La-Mg compound LaMg₂ (P6₃/mmc) by r²SCAN → ħΩ_p 2.4 eV, vF,rms 0.26 ×10⁶ m/s, logarithmic average phonon frequency ω_log 8.1 meV, Allen–Dynes root-mean-square phonon frequency ω2 12 meV, Eliashberg function moment 2∫ω α²F(ω) dω 110 meV², energy below which phonons contribute 50% of the EPC constant λ 6.8 meV
2H-WSe₂, conduction electrons by r2SCAN + spin-orbit coupling (remark: The undoped crystal's own electrons and holes change the coefficient by 10 μV/K or more up to 10¹⁸ per cm³ at 900 K, and the second set's often at heavier doping and lower temperature too. Those values hang on the gap, and on giving electrons and holes the same relaxation time. r2SCAN usually makes a gap too narrow. HSE06 gives these bands a gap of 1.40 eV) → peak τ-scaled power factor σS²/τ at 300 K 18 ×10¹⁰ W/(m K² s), peak τ-scaled power factor σS²/τ at 600 K 51 ×10¹⁰ W/(m K² s), peak τ-scaled power factor σS²/τ at 900 K 83 ×10¹⁰ W/(m K² s)
Bi₄Te₃Se₃ (R3m) by r2SCAN+rVV10 → ω_max 167 cm-1, highest longitudinal-optic mode frequency at the Brillouin zone centre 167 cm-1, average phonon wavenumber 92 cm-1, first-moment Debye temperature 177 K, widest gap in the phonon density of states 0 cm-1, zero-point vibrational energy 17.2 meV/atom
copper scandium zirconium selenide CuScZrSe₄ (Imma), at T = 600 K by r²SCAN → median MFP of heat-carrying phonons 32 nm, median heat-carrier speed 2.2 km/s, κ-weighted median phonon relaxation time 12 ps
enargite-type Cu₃PS₄ by r²SCAN → highest polar LO phonon frequency 505 cm-1
lead sulfide PbS (Pm3̄m) by r2SCAN + spin-orbit coupling (remark: The undoped crystal's own electrons and holes change the coefficient by 10 μV/K or more up to 10²¹ per cm³ at 300 K, up to 10²¹ at 600 K and up to 10²¹ at 900 K, and the second set's often at heavier doping and lower temperature too. Those values hang on the overlap, and on giving electrons and holes the same relaxation time. r2SCAN can close a real gap. HSE06 gives these bands no gap) → intrinsic carrier density at 300 K 9.4e+20 cm^-3, intrinsic carrier density at 600 K 9.8e+20 cm^-3, intrinsic carrier density at 900 K 1e+21 cm^-3
calcium niobium oxide CaNbO₄ (P1̄), holes by r2SCAN + spin-orbit coupling (remark: The holes are so heavy that they may hop rather than move in bands, which the calculation assumes) → thermopower S with 1e+18 carriers/cm³ at 300 K 770 μV/K, thermopower S with 1e+19 carriers/cm³ at 300 K 571 μV/K, thermopower S with 1e+20 carriers/cm³ at 300 K 373 μV/K, thermopower S with 1e+21 carriers/cm³ at 300 K 172 μV/K
vanadium silicide V₇Si (I4/mmm) by r²SCAN → superconducting gap Δ 3.7 meV, relative width of the superconducting gap distribution 24 %, London magnetic penetration depth 78 nm, coherence length in the superconducting state 5.6 nm, phonon-enhanced Sommerfeld coefficient 63 mJ/(K² mol of formula units), Fermi-level density of states g(EF) summed over spin 1.47 per eV per atom